DFT results

Calculations on the reaction Si-O + NH3 → Si-NH2 + H-O of one molecule with one Si-O bond in low-k organosilicate glass (SiCOH) with a 1:1 CH3:Si ratio (Si₂₂C₂₂O₃₃H₆₆ supercell) (at one 1.65 Å bond picked for a low transition state and for a low product, with the attacked Si bonded to 3 O and 1 C, and the leaving O to 2 Si at an angle of 128° to the bond, in the product) with r2SCAN+rVV10 (remark: the glass is a bond-switching model) yield a separation between the Si under attack and the departing O of 3.62 Å, a r(Si_attacked–N_molecule) of 1.74 Å, an internuclear distance r from the transferred H to the N of the attacking molecule of 1.82 Å and an interatomic distance between the departing O and the migrating H of 0.99 Å. With r2SCAN+rVV10, we obtain for the reaction Si-O + HF → Si-F + H-O of one molecule with one Si-O bond in porous organosilicate glass (SiCOH) with a CH3:Si ratio of 2:3 (Si₂₇C₁₈O₄₅H₅₄ model) (for a single Si–O bond of 1.62 Å chosen as representative, the attacked Si having 3 O and 1 C nearest neighbours and the leaving O having 2 Si subtending 139°, molecule adjacent prior to reaction) (remark: the glass is a bond-switching model) a separation between the Si under attack and the departing O of 1.62 Å, a r(Si_attacked–F_molecule) of 3.66 Å, an internuclear distance r from the transferred H to the F of the attacking molecule of 0.95 Å and an interatomic distance between the departing O and the migrating H of 2.75 Å. Calculations on the reaction Si-O + NH3 → Si-NH2 + H-O of one molecule with one Si-O bond in B- and P-doped silica glass with B:P:Si = 3:2:14 (simulated as Si₂₈B₆P₄O₇₅) (at one 1.63 Å bond picked for a low transition state, with the attacked Si bonded to 4 O, and the leaving O to 1 P and 1 Si at an angle of 151° to the bond, with the molecule beside it, before it reacts) with r2SCAN+rVV10 (remark: the glass is a bond-switching model) yield a separation between the Si under attack and the departing O of 1.78 Å, a r(Si_attacked–N_molecule) of 1.93 Å, an internuclear distance r from the transferred H to the N of the attacking molecule of 1.04 Å and an interatomic distance between the departing O and the migrating H of 2.46 Å. With r2SCAN+rVV10, we obtain for the reaction Si-O + H2 → Si-H + H-O of one molecule with one Si-O bond in amorphous SiO2 with one OH group to six Si (modelled as Si36O75H6) (at one 1.63 Å bond picked for a low product, with the attacked Si bonded to 4 O, and the leaving O to 2 Si at an angle of 125° to the bond, in the product) (remark: the glass is a bond-switching model) a separation between the Si under attack and the departing O of 4.37 Å, a distance of the molecule's attacking hydrogen atom from the attacked silicon atom of 1.46 Å, a distance d(H–H) between the molecule's attacking atom and the atom being transferred of 3.46 Å and an interatomic distance between the departing O and the migrating H of 0.97 Å. With r2SCAN+rVV10, we obtain for the reaction Si-O + HCl → Si-Cl + H-O of one molecule with one Si-O bond in CH₂-bridged OSG (SiCOH) with CH₂ at 25% of the bridging sites (modeled as Si₃₂C₁₆O₄₈H₃₂) (in the transition state, for a 1.62 Å bond chosen as representative, where the Si under attack is bound to 3 O and 1 C and the departing O to 2 Si at 142° to the bond) (remark: the glass is a bond-switching model; the highest of 2 saddles; the attacked bond doesn't fully break; a higher saddle may lie on the way) a separation between the Si under attack and the departing O of 1.75 Å, a r(Si_attacked–Cl_molecule) of 2.66 Å, an internuclear distance r from the transferred H to the Cl of the attacking molecule of 3.78 Å and an interatomic distance between the departing O and the migrating H of 1.01 Å. Calculations on the reaction Si-O + H2 → Si-H + H-O of one molecule with one Si-O bond in HfSiO₄ in non-crystalline form (at one 1.59 Å bond picked for a low transition state, with the attacked Si bonded to 4 O, and the leaving O to 1 Si and 1 Hf at an angle of 103° to the bond, in the product) with r2SCAN+rVV10 (remark: a learned potential made the glass; other bonds change too; the attacked bond doesn't fully break) yield a separation between the Si under attack and the departing O of 1.72 Å, a distance of the molecule's attacking hydrogen atom from the attacked silicon atom of 1.54 Å, a distance d(H–H) between the molecule's attacking atom and the atom being transferred of 2.28 Å and an interatomic distance between the departing O and the migrating H of 0.97 Å. Calculations on the reaction Si-O + HF → Si-F + H-O of one molecule with one Si-O bond in borosilicate glass with an atomic ratio B:Si = 4:15 (modeled as Si₃₀B₈O₇₂) (reactant geometry with the molecule by one typical bond, r(Si–O) = 1.61 Å, θ(Si–O–Si) = 148°, CN(attacked Si) = 4 O, CN(leaving O) = 2 Si) with r2SCAN+rVV10 (remark: the glass is a bond-switching model) yield a separation between the Si under attack and the departing O of 1.61 Å, a r(Si_attacked–F_molecule) of 3.80 Å, an internuclear distance r from the transferred H to the F of the attacking molecule of 0.95 Å and an interatomic distance between the departing O and the migrating H of 4.38 Å. With r2SCAN+rVV10, we obtain for the reaction Si-O + HF → Si-F + H-O of one molecule with one Si-O bond in Si₄O₅N₂ in non-crystalline form (pre-reactive complex for attack on Si with 3 O and 1 N neighbours, at one 1.64 Å bond chosen for a low-lying transition state, the departing O joined to 2 Si at 125° to the bond) (remark: a learned potential made the glass) a separation between the Si under attack and the departing O of 1.68 Å, a r(Si_attacked–F_molecule) of 2.10 Å, an internuclear distance r from the transferred H to the F of the attacking molecule of 1.01 Å and an interatomic distance between the departing O and the migrating H of 2.26 Å. Calculations on the reaction Si-O + H2S → Si-SH + H-O of one molecule with one Si-O bond in amorphous SiO2 (at one 1.62 Å bond picked as typical, with the attacked Si bonded to 4 O, and the leaving O to 2 Si at an angle of 128° to the bond, with the molecule beside it, before it reacts) with r2SCAN+rVV10 (remark: a learned potential made the glass) yield a separation between the Si under attack and the departing O of 1.62 Å, a r(Si_attacked–S_molecule) of 3.70 Å, an internuclear distance r from the transferred H to the S of the attacking molecule of 1.33 Å and an interatomic distance between the departing O and the migrating H of 1.92 Å. Calculations on the reaction Si-O + H2O → Si-OH + H-O of one molecule with one Si-O bond in CaMgSi₂O₆ in non-crystalline form (unreacted molecule beside one Si–O bond (1.7 Å, chosen for a low saddle-point energy), Si under attack 5-fold coordinated by O, leaving O 2-fold by Si at 126° to the bond) with r2SCAN+rVV10 (remark: a learned potential made the glass; other bonds change too) yield a separation between the Si under attack and the departing O of 1.74 Å, a r(Si_attacked–O_molecule) of 3.13 Å, an internuclear distance r from the transferred H to the O of the attacking molecule of 1.03 Å and an interatomic distance between the departing O and the migrating H of 1.39 Å. Calculations on the reaction Si-O + H2O → Si-OH + H-O of one molecule with one Si-O bond in Zn₂SiO₄ in non-crystalline form (at one 1.62 Å bond picked as typical, with the attacked Si bonded to 4 O, and the leaving O to 1 Si and 2 Zn at angles of 120° and 141° to the bond, in the product) with r2SCAN+rVV10 (remark: a learned potential made the glass; other bonds change too; the attacked bond doesn't fully break) yield a separation between the Si under attack and the departing O of 1.68 Å, a r(Si_attacked–O_molecule) of 1.90 Å, an internuclear distance r from the transferred H to the O of the attacking molecule of 3.11 Å and an interatomic distance between the departing O and the migrating H of 1.02 Å. Calculations on the reaction Si-O + HF → Si-F + H-O of one molecule with one Si-O bond in a-SiOCN containing 11 at.% H (Si₄₀O₄₀N₁₈C₁₀H₁₄ cell) (at one 1.64 Å bond picked for a low product, with the attacked Si bonded to 3 O and 1 C, and the leaving O to 2 Si at an angle of 144° to the bond, with the molecule beside it, before it reacts) with r2SCAN+rVV10 (remark: the glass is a bond-switching model) yield a separation between the Si under attack and the departing O of 1.69 Å, a r(Si_attacked–F_molecule) of 2.91 Å, an internuclear distance r from the transferred H to the F of the attacking molecule of 0.99 Å and an interatomic distance between the departing O and the migrating H of 1.41 Å.